{"compound": "wolframite-type indium niobate", "system": "Ni dopant on an In site, 1 in 4", "method": "PBEsol", "remark": "doubtful", "substitution energy [eV]": 3.39}
{"compound": "S3SeSnZr", "space_group": "Pmn21, orthorhombic", "system": "In dopant on a Sn site, 1 in 4", "method": "SevenNet-0 (machine-learned potential)", "remark": "doubtful: it includes the strain energy of another functional's geometry", "substitution energy [eV]": 0.08}
{"compound": "TiIrP", "space_group": "P31m", "system": "C substituting for P (9-fold site), 1 in 9", "method": "HSE06", "remark": "doubtful: it includes the strain energy of another functional's geometry", "substitution energy [eV]": 3.08}
{"compound": "AlAs3In7Sb5", "space_group": "P3m1, trigonal", "system": "Sn dopant on an Al site, 1 in 4", "method": "r²SCAN+D3(BJ)", "remark": "doubtful: it includes the strain energy of another functional's geometry", "substitution energy [eV]": 0.69}
{"compound": "IrMoV2", "space_group": "Fm-3m, cubic", "system": "Pt dopant on an Ir site, 1 in 8", "method": "LDA", "remark": "doubtful: it includes the strain energy of another functional's geometry", "substitution energy [eV]": 0.32}
{"compound": "C4Mo5N4Ta3", "space_group": "Cm, monoclinic", "system": "P dopant on a C site (site 3 of 3), 1 in 8", "method": "PBEsol", "substitution energy [eV]": 0.95}
{"compound": "alpha-gallium(III) oxide", "space_group": "R-3c, rhombohedral", "system": "Zn dopant on a Ga site, 1 in 16", "method": "LDA", "remark": "doubtful: it includes the strain energy of another functional's geometry", "substitution energy [eV]": 3.15}
{"compound": "epsilon-indium(III) sulfide", "system": "Re dopant on an In site, 1 in 12", "method": "r2SCAN", "substitution energy [eV]": 2.13}
{"compound": "6R-tantalum diselenide", "system": "Ru dopant on a Ta site (site 1 of 2), 1 in 8", "method": "r²SCAN+D3(BJ)", "substitution energy [eV]": 0.85}
{"compound": "MnFeGa12", "space_group": "Amm2", "system": "Al substituting for Ga (next to 1 Fe and 10 Ga), 1 in 24", "method": "LDA", "remark": "doubtful: it includes the strain energy of another functional's geometry", "substitution energy [eV]": -0.29}
{"compound": "S2Se2SnTi", "space_group": "P3m1, trigonal", "system": "Sb dopant on a Se site (site 3 of 4), 1 in 16", "method": "r²SCAN+D3(BJ)", "remark": "doubtful", "substitution energy [eV]": 1.57}
{"compound": "scheelite-type scandium vanadate", "system": "Zn dopant on a vanadium site, 1 in 4", "method": "GAM", "remark": "doubtful: it includes the strain energy of another functional's geometry", "substitution energy [eV]": 7.75}
{"compound": "Zr3Pd2Zn7", "space_group": "C2/m", "system": "W substituting for Zr (15-fold site), 1 in 9", "method": "PBEsol", "substitution energy [eV]": 1.24}
{"compound": "Ag3La4Pd", "space_group": "P4/mmm, tetragonal", "system": "Cd dopant on a Pd site, 1 in 4", "method": "r²SCAN-L", "remark": "doubtful: it includes the strain energy of another functional's geometry", "substitution energy [eV]": 0.87}
{"compound": "Al6Fe", "space_group": "Cmcm, orthorhombic", "system": "As dopant on a Fe site, 1 in 4", "method": "r²SCAN-L", "remark": "doubtful: it includes the strain energy of another functional's geometry", "substitution energy [eV]": 3.07}
{"compound": "Ag4Al6Ca", "space_group": "P-6m2, hexagonal", "system": "Cu dopant on an Ag site (9-fold site), 1 in 12", "method": "PET-OMAD-S (machine-learned potential)", "substitution energy [eV]": -0.54}
{"compound": "AgMg5Zn2", "space_group": "Fmmm, orthorhombic", "system": "Al dopant on a Zn site, 1 in 8", "method": "HSE06", "remark": "doubtful: it includes the strain energy of another functional's geometry", "substitution energy [eV]": 0.42}
{"compound": "SrCaSn2O6", "space_group": "Pmn21", "system": "Sb substituting for Ca, 1 in 4", "method": "HSE06", "remark": "doubtful: it includes the strain energy of another functional's geometry", "substitution energy [eV]": 6.82}
{"compound": "hcp Fe", "space_group": "P63/mmc", "system": "Ag substituting for Fe, 1 in 36", "method": "r2SCAN", "substitution energy [eV]": -16.22}
{"compound": "δ-WN", "space_group": "P-6m2", "system": "Al substituting for W, 1 in 18", "method": "r²SCAN+SOC", "remark": "doubtful: it includes the strain energy of another functional's geometry", "substitution energy [eV]": -2.10}
{"compound": "InGaSe2", "space_group": "P3m1", "system": "Br substituting for Se (site 4 of 4), 1 in 16", "method": "r²SCAN+D3(BJ)", "substitution energy [eV]": 0.66}
{"compound": "zinc blende ZnS", "space_group": "F-43m, cubic", "system": "Cr dopant on a Zn site, 1 in 16", "method": "PBEsol", "substitution energy [eV]": 1.80}
{"compound": "HfPtSi", "space_group": "Pnma", "system": "Mn substituting for Pt, 1 in 8", "method": "PET-OMat-S (machine-learned potential)", "substitution energy [eV]": 1.06}
{"compound": "Pd2Sn3Y3", "space_group": "P31m, trigonal", "system": "Cd dopant on a Pd site, 1 in 6", "method": "HSE06", "substitution energy [eV]": 1.79}